[DFT-r2SCAN] Ti4Mn3Co in Pmmm: average spin moment per Co atom including induced moments = 1.12 μB